{"compound": "AlAs2In2P", "space_group": "Cm", "system": "(0 1 0) slab, film thickness 4.1 Å", "method": "DFT (PBE)", "E_vac − E_VBM [eV]": 5.33}
{"compound": "WMoGeSi3", "space_group": "Amm2", "system": "(010) surface, 4.6 Å film", "method": "DFT (PBEsol)", "surface energy per unit area [J m-2]": 2.24}